Simulation summary

Compound	Symmetry	System	Functional	Result
Nb2V2C3	C2/m	dilute Os solute	DFT-r2SCAN	dilute heat of solution of Os 1.57 eV; heat of solution of osmium at its solubility limit 2.25 eV; misfit volume of Os 1.0 Å³
Ca3Ga2N4	C2/c	interstitial H	the study of a defect in DD-RSH-CAM (on r2SCAN+rVV10's structures)	DD-RSH-CAM acceptor ionisation energy of the defect, measured from the valence band edge 2.45 eV; deepest defect level from the nearest band edge (DD-RSH-CAM) 1.14 eV; E_C − E_D of interstitial hydrogen (DD-RSH-CAM) 1.14 eV
Mn5Al	Cmmm	compare: mixture	PBEsol against the same mixture relaxed again	energy above the competing phase assemblage at the GGA-PBEsol level -10 meV atom⁻¹
Ba24Si7O36(PO4)	I-4m2, no. 119	(110)-oriented surface	DFT-r2SCAN	surface energy 0.66 J/m2
Cd(C5H3O2N2)(N3)	P21/c, no. 14	-	DFT-HSE06	calculated E_gap 3.28 eV
Sc5Bi4Se	I4/m, no. 87	-	r2SCAN+rVV10	mass per unit volume 7.44 g/cc; E_hull (compound itself excluded from the hull) 31 meV atom⁻¹; cohesion energy 4.43 eV atom⁻¹; density of states at the Fermi energy 0.30 per eV per atom
ZnSnO2	C2/m	-	DFT-r2SCAN	mass per unit volume 5.87 g/cc; E_hull (compound itself excluded from the hull) 128 meV atom⁻¹; cohesion energy 3.99 eV atom⁻¹
Nb6InBi(111) surface	Pm-3, no. 200	-	DFT-r2SCAN	E_vac − E_F 3.78 eV